First-principles data

| Compound | Case | Functional | Remark | Thermochemical threshold at 0 K [eV] |
|---|---|---|---|---|
| the gas-phase dissociative electron attachment e⁻ + PtMe2(PMe3) → PtMe(PMe3)⁻ + CH3 | - | ωB97M-V//ωB97X-D3(BJ) | not checked against measurements | 0.81 |
| gas-phase ion-pair formation e⁻ + VO(OEt)3 → V(OEt)3⁺ + O⁻ + e⁻ | - | r2SCAN-D4//ωB97X-D3(BJ) | not checked against measurements | 11.31 |
| gas-phase ion-pair formation e⁻ + MnCp(CO)2(CNMe) → MnCp(CO)(CNMe)⁻ + CO⁺ + e⁻ | CNMe: methyl isocyanide | ωB97M-V//ωB97X-D3(BJ) | not checked against measurements; the double hybrid and the other functionals disagree; spin-contaminated | 15.07 |
| electron-impact ion-pair formation from gas-phase GaCl$_{2}$(NiPr$_{2}$) yielding GaCl$_{2}$⁻ and rearranged NiPr$_{2}$⁺ | - | B2GP-PLYP-D3(BJ)//ωB97X-D3(BJ) | not checked against measurements | 4.82 |
| gas-phase dissociative ionization e⁻ + TaCl4(NMe2) → TaCl4 + NMe2⁺ (rearranged) + 2 e⁻ | - | r2SCAN-D4//ωB97X-D3(BJ) | not checked against measurements | 9.13 |
| the gas-phase dissociative electron attachment e⁻ + ZrCl4(C2H4) → ZrCl3(C2H4)⁻ + Cl | - | CCSD(T)//ωB97X-D3(BJ) | not checked against measurements | 1.49 |
| gas-phase ion-pair process e⁻ + Fe(CO)$_{4}$(PF$_{3}$) → Fe(CO)$_{4}$⁺ + PF$_{3}$⁻ + e⁻ | - | r2SCAN-D4//ωB97X-D3(BJ) | not checked against measurements; the double hybrid and the other functionals disagree; a ground state's spin is unsure | 9.69 |
| the gas-phase dissociative electron attachment e⁻ + GeMe3(NMe2) → GeMe3 + NMe2⁻ | - | CCSD(T)//ωB97X-D3(BJ) | not checked against measurements | 2.86 |